DFT results

Sr-Mg-Ti-Pt compound SrMgTiPt2 (I-4m2, No. 119), (100) face, 4.3 Å thick; r2SCAN+SOC (remark: doubtful: it includes the strain energy of another functional's geometry); γ_surf 1.20 J/m^2
Ag-Cu compound AgCu (Cmmm, No. 65), (001) face, 6.9 Å thick; LDA (remark: doubtful: it includes the strain energy of another functional's geometry); γ_surf 1.86 J/m^2
Cs2AgNbS4 (Fddd); PBEsol; hole eff. mass (directional harmonic avg.) 1.596 m0
Ti2In2N (titanium indium nitride) (R-3m, No. 166), (10-11) face, 8.1 Å thick; r2SCAN; electron work function 3.53 eV
Sr-La-Co compound SrLaCo (Cmcm, No. 63); r2SCAN+SOC; density of states N(E) averaged over approximately E_F ± 0.2 eV 1.063 states/eV per atom
La6In2Sb (lanthanum indium antimonide), film with its surfaces parallel to the (10-10) planes, thickness: approx. 8 Å, indexing: ordered cell; HSE06; density of states N(E) averaged over approximately E_F ± 0.2 eV 1.315 states/eV per atom
Hg2ZnMg3Sr3Ba3N3 (Pmmm, No. 47); PBEsol; mean nearest-neighbour (NN) distance of mercury for a coordination number of 8 3.479 angstrom
Zr-Co-Li-Ni compound Zr6Co6LiNi2 (Immm, No. 71); PET-OMat-S (machine-learned potential); formation energy from the elements -0.28 eV/atom